Calculated properties

Task: estimate the optB88-vdW//rev-vdW-DF2 result for the reaction Co(iPr-amd)2* → Co(iPr-amd)* + iPr-amd* on Co/Si-terminated CoSi(100) precovered with 20.5 Co per nm² (1.56 nm² cell, iPr-amd: N,N'-diisopropylacetamidinate) (remark: the same calculation in rev-vdW-DF2 missed its lab check on clean surfaces' barriers; only an estimate, as no saddle converged).
Answer: E$_{TS}$ − E$_{IS}$, with the adsorbed reactant as initial state 1.08 eV and apparent activation energy relative to the gas-phase reactant -4.00 eV

Q: What does r²SCAN+rVV10//rev-vdW-DF2 give for RuF5 on Al/Ru-terminated RuAl(110) (remark: the same calculation in rev-vdW-DF2 missed its lab check on binding energies; the slab's lower magnetic state isn't used)?
A: The harmonic Gibbs free energy of adsorption at 10 Pa and 200 °C is -4.15 eV, the harmonic Gibbs free energy of adsorption at 10 Pa and 300 °C is -3.86 eV and the harmonic Gibbs free energy of adsorption at 10 Pa and 400 °C is -3.58 eV.

Task: estimate the RPBE//rev-vdW-DF2 result for the dissociation of adsorbed Ir(acac)3 into adsorbed Ir(acac)2 and adsorbed acac on Ir(100) (acac: acetylacetonate) (remark: DFT didn't follow the whole path; the reactant is unbound in this method, so this means little).
Answer: E$_{TS}$ − E$_{IS}$, with the adsorbed reactant as initial state 1.84 eV

Task: estimate the transition-state theory on HSE06-D3(BJ)//r²SCAN+rVV10 with a CCSD(T) cluster correction result for the etch step (*O)SiF3 + HCl(g) → *OH + SiClF3(g) (HCl breaking the last Si-O back bond; once the site has reacted with 3 HF) on α-quartz SiO$_2$(0001) with a bare, siloxane-reconstructed surface (simulation cell of 1.44 nm²) (remark: r2SCAN+rVV10 missed its lab check on barriers).
Answer: log base 10 of the number of barrier crossings per second per open site from the gas at 25 °C and 1 Torr -21.6, log base 10 of the number of barrier crossings per second per open site from the gas at 250 °C and 1 Torr -11.4, log base 10 of the number of barrier crossings per second per open site from the gas at 600 °C and 1 Torr -5.9, decadic logarithm of the barrier-crossing rate constant in s⁻¹ from the adsorbed state at 25 °C -16.0 and decadic logarithm of the barrier-crossing rate constant in s⁻¹ from the adsorbed state at 250 °C -4.5

Task: estimate the TASK result for near-interfacial oxygen vacancy in the SiO$_2$/Si(110) system (2.6 Å from interface 2 in a-SiO$_2$, coordinated by 2 Si) (remark: one site in one model; one charge is only metastable; its rebonding leaves an atom further out short of a bond; the same calculation in HSE06 missed its lab check).
Answer: (+2/0) charge transition level above the Si VBM -0.74 eV

Q: What does RPBE on rescaled rev-vdW-DF2 geometries give for substitutional Pd on a top-layer site of the ferromagnetic Ni(100) surface (remark: the same calculation in rev-vdW-DF2 missed its lab check on pure metals)?
A: The Pd-for-Ni substitutional energy E$_{subst}$ (reference states: pure solid Pd, pure ferromagnetic solid Ni) is -0.37 eV and the segregation energy E$_{seg}$ with respect to the same type of site at a depth of 5.2 Å (negative if this site is favoured) is -0.57 eV.

Q: What does r²SCAN+rVV10 give for the reaction Al-N-H* + BCl3 → Al-N-BCl2* + HCl (next cycle's ligand exchange; following N-H* + AlMe3 → N-AlMe2* + CH4 and then N-AlMe2* + NH3 → N-AlMe(NH2)* + CH4 and then N-AlMe(NH2)* + NH3 → N-Al(NH2)2* + CH4; the grafted Al is bonded to one N and two NH2 of the surface) on (0001) surface of β-Si$_3$N$_4$ covered with NH$_2$ (6.0 nm⁻²) and NH (6.0 nm⁻²) (in-plane supercell area of 1.50 nm²) (remark: not checked against measurements)?
A: The E(pre-reaction complex) − E(surface) − E(gas-phase reactant) is -2.12 eV, the energy of the separated products relative to the separated reactants is -0.84 eV, the E(separated products) − E(separated reactants) at the best site found is -0.93 eV, the reaction energy from isolated reactants to adsorbed products (before desorption) is -1.42 eV and the desorption energy E$_{des}$ of the gaseous product is 0.58 eV.

Task: estimate the PBEsol ΔSCF on r²SCAN+rVV10 geometries result for a surface P atom (bonded to 3 In, and to Si of the adsorbate; 0.3 Å below the adsorbate-free surface's top heavy atom) beside the adsorbed product of the step Si2Cl6 → SiCl3* + SiCl3* (SiCl3 = trichlorosilyl) on pristine InP (110) facet (coverage 0.68 × 10¹⁴ cm⁻²) (remark: its lab check passed, but had no case like this; the product may have lower forms).
Answer: P 2p3/2 core-level binding energy (CLBE, from the surface's pre-adsorption vacuum level, aligned to one measured peak) 134.26 eV and P 2p3/2 BE shift from the substrate signal 0.76 eV

Task: estimate the optB86b-vdW result for WS$_2$ (6 layers) in stacking configuration AbA→BcB→CaC→AbA→CaC→BcB (bottom-up stacking notation, uppercase anions) (remark: not checked against measurements; this method probably binds layers somewhat too strongly).
Answer: interlayer binding energy E$_b$ per interface 25.14 meV Å⁻²

Q: What does LC-ωPBE-D3(BJ)/SMD//B3LYP-D4 give for the aqueous-phase reaction of OH⁻ with SiH(SiH$_3$)$_2$-SiH$_3$ (Si cluster model) that breaks the Si-Si bond (+1 explicit H2O, [etchant] = 1 M, associative route) (remark: this method missed its lab check; the change with temperature is unreliable; with so few waters the barrier may be far off)?
A: The lg(k/s⁻¹) per bond from Eyring theory at 80 °C and c(etchant) = 1 mol/L is 5.6.

Task: estimate the ωB97X-D3(BJ) result for the transition state for the gas-phase ligand-exchange reaction SnH$_3$Cl + AlH$_3$ → SnH$_4$ + AlH$_2$Cl (on the singlet potential energy surface).
Answer: r(Al–Cl) for the bond being formed 2.28 Å and BO_Mayer(Al–Cl) of the forming bond 0.65

Q: What does harmonic transition-state theory on r²SCAN+rVV10//rev-vdW-DF2 give for *H$_2$O → *OH + *H on CH$_2$CHCHCH$_2$*-precovered Ru(0001), 2.0 CH$_2$CHCHCH$_2$* nm⁻² (in-plane cell area 1.02 nm²) (remark: the same calculation in rev-vdW-DF2 missed its lab check on clean surfaces' barriers; any barrier to entering the layer is left out)?
A: The log₁₀ of the reaction probability per gas-surface collision at 300 °C, without blocking by the layer is -2.5.

Q: What does r2SCAN give for a Zn atom (neighbours O at 1.93, 1.97, 2.06 and 2.09 Å; nearest metal Zn at 3.01 Å; 2.94 Å from the defect) at an O vacancy (charge +2; the missing O was bonded to 4 Zn; nearest metals Zn at 1.5 Å, Zn at 1.9 Å, Zn at 2.8 Å, Zn at 2.9 Å and Zn at 3.0 Å) in In-Zn-O in the amorphous phase (In:Zn at. ratio 1:3) (remark: such values missed their lab check; a learned potential made the glass; includes a lasting rearrangement of the glass)?
A: The C_Q (e²qQ/h) of ⁶⁷Zn is 22.0 MHz and the η$_Q$ is 0.65.

Q: What does HSE06 (relaxed in HSE06) give for H_int in a-InGaSnZnO, In:Ga:Sn:Zn = 2:1:1:2 (N = 145 atoms, sample 1) (remark: a learned potential made the glass; not checked against measurements; the RPA puts such levels lower in energy)?
A: The (+1/-1) transition level below the conduction band minimum (most stable site for each charge state, hydride only for charge -1) is -1.18 eV and the E$_C$ − ε(+1/-1) with each charge state at its lowest-energy site is -0.84 eV.

Q: What does r2SCAN give for an O atom (bonded to 2 In and 1 Ga; 3.88 Å from the defect) at interstitial H (charge -1; as H on metal; nearest metals In at 1.8 Å, Ga at 1.9 Å, Ga at 2.6 Å, In at 2.7 Å and Ga at 3.2 Å) in In-Ga-O in the amorphous phase (In:Ga at. ratio 1:2) (remark: such values missed their lab check; a learned potential made the glass; usually not the lowest form at this charge)?
A: The ¹⁷O C_Q is 6.24 MHz and the η$_Q$ is 0.59.

Q: What does r²SCAN on HSE06 geometries give for Ni on Hf's site in HfSiO4 (I41/amd) (charge -2, spin 1, about C2v symmetry, nucleus: Si with 4 O at 1.61 to 1.64 Å, 3.45 Å from the atom with the most spin, mean of 2 alike)?
A: The atomic spin population (Voronoi partitioning) is 0.002 electrons.

Q: What does HSE06 on r²SCAN+rVV10 geometries give for wurtzite-structure GaN containing 16.7 at.% magnesium and 16.7 at.% hafnium relative to total cations (Ga$_{32}$Mg$_8$Hf$_8$N$_{48}$ SQS (one configuration), (0001) film strained biaxially by +2%, homogeneous +P to -P or reverse switching through the layered hexagonal structure)?
A: The calculated band gap E$_g$ (at the transition state) is 2.6 eV.

Task: estimate the PBEsol ΔSCF on r²SCAN+rVV10 geometries result for a surface Hf atom (bonded to 6 O; 2.3 Å below the adsorbate-free surface's top heavy atom) beside intact adsorbed hexafluoroacetylacetone (enol) on hydroxylated monoclinic HfO2(-111), with 2.3 terminal OH, 2.3 bridging OH and 2.3 H2O per nm² (coverage 0.76 per nm²) (remark: its lab check passed, but had no case like this; at best metastable, as a reacted form is lower; a bond of the surface opens; less sure for a transition metal in a compound).
Answer: Hf 4f7/2 BE shift from the substrate signal 0.09 eV

Q: What does LAK on r²SCAN geometries give for a Zn atom (bonded to 4 O; 3.79 Å from the defect) at an O vacancy (charge 0; the missing O was bonded to 1 Ga and 2 Zn; nearest metals Ga at 1.5 Å, Zn at 1.5 Å, Zn at 1.8 Å, Ga at 3.1 Å and Zn at 3.2 Å) in Ga-Zn-O in the amorphous phase (Ga:Zn at. ratio 1:5) (remark: such values missed their lab check; a learned potential made the glass)?
A: The C_Q (e²qQ/h) of ⁶⁷Zn is 22.8 MHz.

Q: What does LAK on r²SCAN geometries give for a Zn atom (bonded to 4 O; 3.01 Å from the defect) at an O vacancy holding one H (charge -1; as H on metal; the missing O was bonded to 3 Ga; nearest metals Ga at 1.5 Å, Ga at 1.7 Å, Ga at 2.1 Å, Zn at 3.6 Å and Ga at 3.6 Å) in Ga-Zn-O in the amorphous phase (Ga:Zn at. ratio 2:1) (remark: such values missed their lab check; a learned potential made the glass; metals trap two of the electrons)?
A: The C_Q (e²qQ/h) of ⁶⁷Zn is 17.7 MHz.

Q: What does optB88-vdW//rev-vdW-DF2 give for the reaction Co(tmeda)(C2H5)Cl* → Co(tmeda)(C2H4)Cl* + H* on Co(0001) (tmeda: tetramethylethylenediamine) (remark: the same calculation in rev-vdW-DF2 missed its lab check; the barrier may be far too high, as the path may not begin at the reactant's lowest pose; further bonds break past the saddle)?
A: The E$_{TS}$ − E$_{IS}$, with the adsorbed reactant as initial state is 1.47 eV.

Q: What does optB86b-vdW on r²SCAN geometries give for a Mo$_{Al}$ center in RhAl (Pm$\bar{3}$m, cubic) (Δμ$_i$ ≤ 0 and vacancy E$_f$ ≥ 0 as the only bounds on the rich limits, no limits from other compounds) (remark: not checked against measurements)?
A: The Mo impurity formation energy in the Rh-rich limit, referenced to bulk Mo is 1.58 eV and the Mo impurity formation energy in the Al-rich limit, referenced to bulk Mo is 3.31 eV.

Task: estimate the r2SCAN result for Rh on Zr's site in ZrB2 (P6/mmm) (rich limits set by the pure elements or spontaneous vacancies, ignoring other compounds) (remark: not checked against measurements; may not be converged with the cell's size).
Answer: Rh impurity formation energy in the Zr-rich limit, referenced to bulk Rh 4.73 eV and Rh impurity formation energy in the B-rich limit, referenced to bulk Rh 1.53 eV

Q: What does transition-state theory on rev-vdW-DF2//r²SCAN+rVV10 give for the reaction SiH4 → SiH3* + H* (dissociative adsorption) on unpassivated Al(111) surface (A = 1.10 nm² per surface cell) (remark: r2SCAN+rVV10 missed its lab check on barriers; a barrierless path may exist; a higher saddle may lie on the way)?
A: The log k (base 10, s⁻¹) referenced to the adsorbed state, T = 300 °C is 5.3 and the log k (base 10, s⁻¹) referenced to the adsorbed state, T = 400 °C is 6.1.